First-principles data

At the r²SCAN+rVV10 level, a gain peak (mostly the rock of CH3 bonded to N) in the infrared difference spectrum (after less before, reacting groups only, field normal to the surface, 20 cm-1 line width) of the step Ge-H* + Hf(NEtMe)4 → Ge-Hf(NEtMe)3* + HNEtMe on Ge(100)-(2×1), with one H on each dimer atom (1.3 nm² cell) (remark: not checked against measurements; this method's intensities are noisy on Si and Ge, and weak ones by twofold or more; the product may have lower forms) shows a per-cell gain in infrared absorption intensity, given as that of one equally tall line of 12 km/mol.

According to r²SCAN+rVV10, a gain peak (mostly the bend of OH bonded to Si) in the infrared difference spectrum (after less before, reacting groups only, field normal to the surface, 20 cm-1 line width) of the step O-SiH2I* + H2O → O-SiH2(OH)* + HI (earlier: SiH2I2 binds at O-H and loses I as HI) on α-cristobalite SiO2(101) with 4.9 single silanols per nm² (1.6 nm² cell) (remark: not checked against measurements; the product may have lower forms) has a per-cell gain in infrared absorption intensity, given as that of one equally tall line of 3.8 km/mol.

At the r²SCAN+rVV10 level, a gain peak (mostly the symmetric N-H stretch of NH2 bonded to Si) in the infrared difference spectrum (after less before, reacting groups only, field normal to the surface, 20 cm-1 line width) of the step NH3(g) → NH2* + H* (at the two atoms of one dimer (bare Si and bare Si)) on clean Si(001)-2×1 (2.4 nm² cell) (remark: not checked against measurements; this method's intensities are noisy on Si and Ge, and weak ones by twofold or more; the product may have lower forms) shows a per-cell gain in infrared absorption intensity, given as that of one equally tall line of 3.6 km/mol.

According to r²SCAN+rVV10, a gain peak (mostly the symmetric N-H stretch of weakly hydrogen-bonded NH2 bonded to Si) in the infrared difference spectrum (after less before, reacting groups only, field normal to the surface, 20 cm-1 line width) of the step N-H* + MoF6 → N-MoF5* + HF on β-Si3N4(0001) with surface densities of 6.0 nm⁻² for NH2 and 6.0 nm⁻² for NH (simulation cell of 1.5 nm²) (remark: not checked against measurements; the product may have lower forms) has a per-cell gain in infrared absorption intensity, given as that of one equally tall line of 19 km/mol.

According to r²SCAN+rVV10, a gain peak (mostly the O-H stretch of weakly hydrogen-bonded OH bonded to two Al) in the infrared difference spectrum (after less before, reacting groups only, field normal to the surface, 20 cm-1 line width) of the step O-H* + SiMe3Cl → O-SiMe3* + HCl on hydroxylated (0001) surface of α-Al2O3 at a bridging OH coverage of 15.3 nm⁻² (simulation cell of 1.4 nm²) (remark: not checked against measurements; the product may have lower forms) has a per-cell gain in infrared absorption intensity, given as that of one equally tall line of 160 km/mol.

According to r²SCAN+rVV10, a gain peak (mostly the C-H stretch of CH2 bonded to C and N; the lower in wavenumber of 2 such) in the infrared difference spectrum (after less before, reacting groups only, field normal to the surface, 20 cm-1 line width) of the step N-H* + Hf(NEtMe)4 → N-Hf(NEtMe)3* + HNEtMe on AlN(10-10), with one NH2 on each top Al and one H on each top N (0.9 nm² cell) (remark: not checked against measurements; noisy force constants; the product may have lower forms) has a per-cell gain in infrared absorption intensity, given as that of one equally tall line of 68 km/mol.

According to r²SCAN+rVV10, a gain peak (mostly the O-H stretch of weakly hydrogen-bonded OH bonded to two Zr) in the infrared difference spectrum (after less before, reacting groups only, field normal to the surface, 20 cm-1 line width) of the step O-H* + MoO2Cl2 → O-MoO2Cl* + HCl on hydroxylated monoclinic ZrO2(-111), with 4.5 bridging OH per nm² (1.3 nm² cell) (remark: not checked against measurements; the product may have lower forms) has a per-cell gain in infrared absorption intensity, given as that of one equally tall line of 18 km/mol.

At the r²SCAN+rVV10 level, a gain peak (mostly the antisymmetric deformation of CH3 bonded to N; the lower in wavenumber of 2 such) in the infrared difference spectrum (after less before, reacting groups only, field normal to the surface, 20 cm-1 line width) of the step O-H* + SiMe2(NMe2)2 → O-SiMe2(NMe2)* + HNMe2 on hydroxylated m-HfO2(-111) with 2.3 terminal and 2.3 bridging OH groups per nm² (simulation cell of 1.3 nm²) (remark: not checked against measurements; the product may have lower forms) shows a per-cell gain in infrared absorption intensity, given as that of one equally tall line of 5.7 km/mol.

At the r²SCAN+rVV10 level, a gain peak (mostly the N-C stretch of C bonded to two C and N) in the infrared difference spectrum (after less before, reacting groups only, field normal to the surface, 20 cm-1 line width) of the step aniline → NHPh* + H* (aniline dissociates at a bond to H) on pristine Cu(111) (simulation cell of 0.9 nm²) (remark: not checked against measurements; the product may have lower forms) shows a per-cell gain in infrared absorption intensity, given as that of one equally tall line of 2.3 km/mol.

According to r²SCAN+rVV10, a gain peak (mostly the Ga-H stretch of GaH bonded to three N) in the infrared difference spectrum (after less before, reacting groups only, field normal to the surface, 20 cm-1 line width) of the step H2(g) → H* + H* (at an adatom and the nearest rest atom (bare Ga and bare Ga)) on clean GaN(0001)-2×2 with Ga adatoms (simulation cell of 1.0 nm²) (remark: not checked against measurements; the product may have lower forms) has a per-cell gain in infrared absorption intensity, given as that of one equally tall line of 15 km/mol.

At the r²SCAN+rVV10 level, a gain peak (mostly the scissor of NH2 bonded to two Mo) in the infrared difference spectrum (after less before, reacting groups only, field normal to the surface, 20 cm-1 line width) of the step NH3 → NH2* + H* (NH3 dissociates at a bond to H) on pristine Mo(110) (simulation cell of 1.1 nm²) (remark: not checked against measurements; the product may have lower forms) shows a per-cell gain in infrared absorption intensity, given as that of one equally tall line of 28 km/mol.

At the r²SCAN+rVV10 level, a gain peak (mostly the antisymmetric deformation of CH3 bonded to C) in the infrared difference spectrum (after less before, reacting groups only, field normal to the surface, 20 cm-1 line width) of the step EtSH → SEt* + H* (EtSH dissociates at a bond to H) on pristine Co(0001) (simulation cell of 0.8 nm²) (remark: not checked against measurements; the product may have lower forms) shows a per-cell gain in infrared absorption intensity, given as that of one equally tall line of 1.3 km/mol.